DFT results

compound  space group  case  method  remark  result
HfCl4/a-Al2O3, clean amorphous surface  -  molecular adsorption, coverage 0.90 nm⁻²  ωB97M-V//r²SCAN+rVV10  not checked against measurements; one small patch, and a learned potential made the glass; at best metastable, as a reacted form is lower in r2SCAN+rVV10  adsorption energy (negative if bound) -3.14 eV
the gas-phase reaction NiI → Ni + I  -  -  CCSD(T)//PBE0-D3(BJ)  spin-orbit coupling is treated only roughly; a ground state's spin is unsure  bond dissociation enthalpy at 298 K 261.2 kJ/mol
monoclinic CuAl  C2/m  (310) facet, outer planes as cut: Al/Al/Al/Cu at depths of 0.0/0.1/0.2/0.5 Å, axes: 12.1 × 4.1 × 6.9 Å  RPBE//rev-vdW-DF2  not checked against measurements  surface energy (at mid-range chemical potentials) 1.2 J/m²
gas-phase dissociative electron attachment e⁻ + InF3(SMe2) → InF3⁻ + Me2S  -  -  PBE0-D3(BJ)//ωB97X-D3(BJ)  not checked against measurements  thermochemical threshold energy at 0 K -1.17 eV